DFT results

CdZn$_{4}$S$_{4}$Se in R3m, -2.4% uniaxial strain along [11-20] by DFT-PBEsol -> volume 20.7 Å³ per atom
W$_{3}$MoSe$_{8}$ in Pmm2, +1.5% biaxial strain in the (010) plane by optB88-vdW (remark: doubtful) -> electron effective mass 0.68 electron masses
WMo3Se4Te4 in Pm, +0.75% biaxial strain in the (001) plane by rev-vdW-DF2 -> longest distance from W to its first shell of neighbours 2.734 Å, strain normal to the (001) plane -0.385 %
HgCuSTe in P3m1 by MACE-MPA-0 (machine-learned potential) -> lowest optical phonon at the zone centre (negative if imaginary) 37.82 cm⁻¹
TaW$_{2}$Mo$_{2}$C$_{5}$ in P3m1, +3% shear strain between [1-100] and [0001] by DFT-PBE -> mean distance to the nearest neighbour 2.176 Å, shortest distance from Mo to its first shell of neighbours 2.149 Å, longest distance from Mo to its first shell of neighbours 2.251 Å
NiAl$_{6}$ in R$\bar{3}$m by EAM (force field) -> volume 15.2 Å³ per atom
InVC$_{2}$ in P6$_{3}$mc by DFT-PBE -> electron effective mass 0.91 electron masses
HfTaC2 in P4/mmm, at 10 GPa by DFT-PBEsol -> density of states within about 0.2 eV of the Fermi level 0.267 states/eV per atom
Ga2Al3Sb5 in Imm2, -0.75% biaxial strain in the (100) plane by DFT-PBEsol -> electron effective mass 0.15 electron masses
Ge$_{2}$Si$_{3}$O$_{10}$ in C2 by rigid-ion Morse (force field) -> shear modulus (Hill average) 25.83 GPa, Young's modulus (Hill average) 68.30 GPa
MgGeO$_{3}$ in I4/mcm by rigid-ion Morse (force field) -> lowest optical phonon at the zone centre (negative if imaginary) -214.8 cm⁻¹
GaB$_{3}$N$_{3}$P in Pmm2 by PBE0@PBE -> theoretical smallest direct gap 3.437 eV
WMoP₂I₂ in Pmc2₁, no. 26, uniaxial [001] strain of +1% by rev-vdW-DF2 -> density of states within about 0.4 eV of the Fermi level 0.610 states/eV per atom, energy relative to the unstrained cell 0.773 meV/atom, uniaxial stress, positive in tension 1.093 GPa
wurtzite SiGe, +2.4% uniaxial strain along [11-20], other dimensions held by DFT-PBEsol -> energy relative to the unstrained cell 5.938 meV/atom, uniaxial stress, positive in tension 3.768 GPa
zinc blende SiC, +2% biaxial strain in the (001) plane by Tersoff (force field) -> energy relative to the unstrained cell 10.52 meV/atom, mean in-plane stress, positive in tension 7.968 GPa
TiSn₂GeS₄Se₄ in C2 by DFT (LDA) (remark: doubtful: it relaxed to a cell whose proportions differ from the given one's by over 8%) -> theoretical smallest direct gap 0.771 eV
cubic Heusler Ni$_{2}$MnGa, +1% biaxial strain in the (001) plane, other dimensions held by DFT-PBE -> mean distance to the nearest neighbour 2.532 Å, shortest distance from Ga to its first shell of neighbours 2.532 Å, longest distance from Ga to its first shell of neighbours 2.532 Å
AuGaAl in F-43m by DFT-PBE -> formation energy -0.33 eV per atom
ScTlS2 in P63/mmc, +2.4% biaxial strain in the (10-10) plane, other dimensions held by DFT-PBE -> static dielectric constant 46.9
bcc Fe in Im$\bar{3}$m by DFT-PBE -> density 8.127 g/cm³, mean distance to the nearest neighbour 2.457 Å, lattice constant a 2.837 Å, mean distance from the Fe site to its 8 nearest neighbours 2.457 Å; vs lab value: density 7870 kg/m³ (at STP), a = 2.87 Å (298 K)
YVO4 in Cmmm, at 7.5 GPa by DFT (LDA) -> theoretical band gap 0.66 eV; vs lab value: YVO4 (I41/amd) at ambient pressure: optical gap 4.0 eV (approximate absorption edge)
Nb$_{2}$O$_{5}$ in Cmmm, +1% uniaxial strain along [001] by DFT-PBEsol -> lattice constant a 3.823 Å, lattice constant b 13.03 Å, lattice constant c 3.892 Å, density 4.552 g/cm³, mean distance to the nearest neighbour 1.935 Å, shortest distance from Nb to its first shell of neighbours 1.897 Å; vs lab value: unstrained Nb2O5 (monoclinic): density 4.6 g/cm³
Ba$_{2}$F$_{2}$ClI in P4mm, +1% uniaxial strain along [110], other dimensions held by DFT-PBEsol (remark: without LO-TO splitting) -> highest zone-center phonon 272 cm⁻¹
IrCoAl$_{2}$ in Fm$\bar{3}$m, +2% uniaxial strain along [111] by DFT-r2SCAN -> density of states within about 0.2 eV of the Fermi level 0.364 states/eV per atom, mean Fermi velocity 3.487 10⁵ m/s
Ru$_{2}$Ir$_{5}$Co$_{5}$ in P3m1, -1.5% biaxial strain in the (0001) plane by DFT-PBEsol -> strain normal to the (0001) plane 1.041 %
VFe3P4O16 in Pm by DFT-r2SCAN -> largest spin moment on one atom 4.150 μB
NiAgIr$_{2}$ in P4mm by SevenNet-0 (machine-learned potential) (remark: without LO-TO splitting) -> highest zone-center phonon 262 cm⁻¹
NaBiHf$_{2}$O$_{6}$ in I$\bar{4}$2m by DFT-PBE (remark: doubtful: it includes the strain energy of another functional's geometry) -> formation energy -2.64 eV per atom
CsScSeTe in Pmm2 by DFT-PBE (remark: doubtful) -> electron effective mass 1.95 electron masses
WMoSi$_{4}$ in P2, -1.6% biaxial strain in the (001) plane by DFT-PBEsol -> lattice constant a 4.509 Å, lattice constant b 6.485 Å, lattice constant c 8.005 Å, density 8.345 g/cm³, mean distance to the nearest neighbour 2.520 Å, shortest distance from Si to its first shell of neighbours 2.511 Å
Cs$_{2}$NaAuCl$_{6}$ in I4/mmm, +2.4% biaxial strain in the (110) plane by PBE+D3(BJ) -> volume 32.0 Å³ per atom
V$_{9}$Ga$_{2}$Sn in Pmmm by DFT-PBE -> largest spin moment on one atom 0.010 μB